Computed values

Crystal; Symmetry; Theory; Result
trigonal La2Pd12Sb7; #147; r2SCAN meta-GGA; "lanthanum 5d occupation number per atom 2.2; barycentre of the filled part of the La 5d band referenced to the Fermi energy -2.48 eV; lanthanum 4f occupation number per atom 0.2; barycentre of the filled part of the La 4f band referenced to the Fermi energy -1.96 eV; palladium 4d occupation number per atom 9.4; barycentre of the filled part of the Pd 4d band referenced to the Fermi energy -3.22 eV"
tetragonal SmAg2Ge2; #139; r2SCAN meta-GGA; "germanium 4p occupation number per atom 3.2; barycentre of the filled part of the Ge 4p band referenced to the Fermi energy -3.37 eV"
Y5SbS5; C2/m; r²SCAN+rVV10; "yttrium 4d occupation number per atom 2.0; antimony 5s occupation number per atom 1.4; barycentre of the filled part of the Sb 5s band referenced to the Fermi energy -10.33 eV; antimony 5p occupation number per atom 3.8; barycentre of the filled part of the Sb 5p band referenced to the Fermi energy -3.23 eV; sulfur 3p occupation number per atom 4.7"
triclinic Na5Ca2Fe3(PO4)6; #1; r²SCAN+U; "iron 3d occupation number per atom 5.6; iron 3d band centre (filled states only, valence band top at zero) -5.80 eV; phosphorus 3p occupation number per atom 1.0; phosphorus 3p band centre (filled states only, valence band top at zero) -4.83 eV; oxygen 2p occupation number per atom 5.1; oxygen 2p band centre (filled states only, valence band top at zero) -2.61 eV"
YSc4Ni5; P4/mmm; r2SCAN meta-GGA; "yttrium 4d occupation number per atom 2.3; barycentre of the filled part of the Y 4d band referenced to the Fermi energy -2.20 eV; scandium 3d occupation number per atom 2.0; barycentre of the filled part of the Sc 3d band referenced to the Fermi energy -2.18 eV; nickel 3d occupation number per atom 8.9; barycentre of the filled part of the Ni 3d band referenced to the Fermi energy -2.04 eV"
rhombohedral TlInO3; #148; r2SCAN meta-GGA; "indium 5p occupation number per atom 0.7; indium 5p band centre (filled states only, valence band top at zero) -2.60 eV; oxygen 2p occupation number per atom 4.9; oxygen 2p band centre (filled states only, valence band top at zero) -1.76 eV"
orthorhombic Cs2PtVS4; #70; r²SCAN+rVV10; "cesium 5p occupation number per atom 6.0; cesium 5p band centre (filled states only, valence band top at zero) -8.57 eV; platinum 5d occupation number per atom 8.6; platinum 5d band centre (filled states only, valence band top at zero) -3.34 eV; vanadium 3d occupation number per atom 3.8; vanadium 3d band centre (filled states only, valence band top at zero) -2.85 eV"
Cd3In2S6; R3; r²SCAN+rVV10; "cadmium 4d occupation number per atom 10; cadmium 4d band centre (filled states only, valence band top at zero) -7.54 eV; indium 5s occupation number per atom 0.9; indium 5s band centre (filled states only, valence band top at zero) -6.34 eV; indium 5p occupation number per atom 1.5; sulfur 3p occupation number per atom 4.9"
rhombohedral Sc4Ru2CuSn; #166; r2SCAN meta-GGA; "tin 5s occupation number per atom 1.4; barycentre of the filled part of the Sn 5s band referenced to the Fermi energy -8.24 eV; tin 5p occupation number per atom 3.2; barycentre of the filled part of the Sn 5p band referenced to the Fermi energy -3.01 eV"
tetragonal Sr2Pt4Ge3P; #115; r2SCAN meta-GGA; "phosphorus 3p occupation number per atom 3.8; barycentre of the filled part of the P 3p band referenced to the Fermi energy -4.30 eV"
orthorhombic NiRh6Ga5; #71; r2SCAN meta-GGA; "nickel 3d occupation number per atom 8.7; barycentre of the filled part of the Ni 3d band referenced to the Fermi energy -2.24 eV; rhodium 4d occupation number per atom 8.4; barycentre of the filled part of the Rh 4d band referenced to the Fermi energy -2.97 eV; gallium 4s occupation number per atom 1.0; barycentre of the filled part of the Ga 4s band referenced to the Fermi energy -8.00 eV"
hexagonal BaRh2In; #194; r2SCAN meta-GGA; "indium 5p occupation number per atom 2.2; barycentre of the filled part of the In 5p band referenced to the Fermi energy -2.61 eV"